We ran r2SCAN on Pd19PtAl8 (C2, #5) and found that its lattice parameter a is 8.233 angstrom, its cell parameter along the b axis is 12.19 angstrom and its c lattice constant is 8.287 angstrom.
When the Bi_Te defect (next to 4 Cd) in Cd3Hg2Se2Te3 (Cm, #8) (site fraction 1/9) is calculated with r2SCAN, the lattice parameter a is 7.822 angstrom, the cell parameter along the b axis is 4.520 angstrom, the c lattice constant is 18.81 angstrom, the ⟨d_NN⟩ (dopant site, 4-fold coordination) is 2.833 angstrom and the per-atom volume change ΔV/V_0 is 0.266 %.
We ran r2SCAN on BaInAs (Pnma, #62) and found that its lattice parameter a is 7.944 angstrom, its cell parameter along the b axis is 5.066 angstrom and its c lattice constant is 9.620 angstrom.
We ran r2SCAN on the Mo_Ta defect in K2TaNbO6 (Cm, #8) (site fraction 1/4) and found that its lattice parameter a is 5.651 angstrom, its cell parameter along the b axis is 5.647 angstrom, its c lattice constant is 7.968 angstrom, its ⟨d_NN⟩ (dopant site, 6-fold coordination) is 1.962 angstrom and its per-atom volume change ΔV/V_0 is -1.068 %.
When Cd substituting for Al in Ru2IrCuAl4 (P4/mmm) (1 in 16) is calculated with r2SCAN, the lattice parameter a is 4.266 angstrom, the c lattice constant is 5.911 angstrom, the ⟨d_NN⟩ (dopant site, 14-fold coordination) is 2.817 angstrom and the per-atom volume change ΔV/V_0 is 1.514 %.
We ran r2SCAN on a sheet of Pt3S2Se4 and found that its lattice parameter a is 3.643 angstrom, its cell parameter along the b axis is 18.93 angstrom and its thickness d from the bottommost to the topmost atom is 2.848 angstrom.
When the Fe_Mn defect in λ-manganese dioxide (site fraction 1/8) is calculated with r2SCAN (remark: not the ground state), the lattice parameter a is 8.018 angstrom, the ⟨d_NN⟩ (dopant site, 6-fold coordination) is 1.884 angstrom and the per-atom volume change ΔV/V_0 is -0.547 %.
When AgSn2TeSe3 (R-3m, #166) is calculated with PBEsol, the lattice parameter a is 8.174 angstrom and the c lattice constant is 19.83 angstrom.
We ran r2SCAN on Pd3Sn (I4/mmm, #139) and found that its lattice parameter a is 4.098 angstrom and its c lattice constant is 7.623 angstrom.
When Ta4TiC5 (R-3m, #166) is calculated with r2SCAN, the lattice parameter a is 3.142 angstrom and the c lattice constant is 38.36 angstrom.
We ran PBEsol on the Zr_Ti defect (8-fold site) in Ti3MoRh2 (P4/mmm, #123) (site fraction 1/12) and found that its lattice parameter a is 3.119 angstrom, its c lattice constant is 9.227 angstrom, its ⟨d_NN⟩ (dopant site, 8-fold coordination) is 2.708 angstrom and its per-atom volume change ΔV/V_0 is 1.674 %.
When Ba2AuCuAs2 (P-6m2, #187) is calculated with r2SCAN, the lattice parameter a is 4.474 angstrom, the c lattice constant is 9.168 angstrom, the crystallographic density D_x is 7.157 g cm⁻³, the average nearest-neighbor distance is 2.868 angstrom and the shortest interatomic contact is 2.583 angstrom.